formula & case & functional & remark & result \\
\hline
pristine Ru(0001) & C atom (bonded to 3 H and C; one of 3 alike) of intact adsorbed dicobalt hexacarbonyl tert-butylacetylene, coverage 0.63 per nm² & r2SCAN on r2SCAN+rVV10 geometries & partly dissociated, with a bond stretched by over 18%; a charge-transfer final state, so the main line may lie higher & Bader charge of C (with the core hole, counting its charge) -1.10 e; adsorbate's gain of Bader electrons with the core hole (which overstates the charge transfer) 0.69 \\
SiO$_{2}$(101) (α-cristobalite, OSiMe3: 2.4 nm⁻², OH: 2.4 nm⁻²) & C atom (in a molecule with no bond to the surface; bonded to 3 H and N; one of 4 alike) of intact adsorbed Hf(NEtMe)4, coverage 0.61 per nm² & r2SCAN on r2SCAN+rVV10 geometries & one of several forms of this termination & Bader charge of C (ground state) 0.43 e; Bader charge of C (with the core hole, counting its charge) -0.74 e; adsorbate's gain of Bader electrons with the core hole (which overstates the charge transfer) 0.05; range of the initial-state C 1s shifts over the like atoms (highest less lowest) 0.54 eV \\
(-111)-oriented monoclinic HfO$_{2}$ after surface hydroxylation (2.3 × 10¹⁴ terminal and 2.3 × 10¹⁴ bridging OH groups/cm²) & C atom (bonded to 3 H and N; one of 4 alike) of intact adsorbed SiH2(NMe2)2, coverage 0.76 per nm² & r2SCAN on r2SCAN+rVV10 geometries & a bond of the surface opens & Bader charge of C (ground state) 0.39 e; Bader charge of C (with the core hole, counting its charge) -0.75 e; adsorbate's gain of Bader electrons with the core hole (which overstates the charge transfer) 0.13; range of the initial-state C 1s shifts over the like atoms (highest less lowest) 0.20 eV \\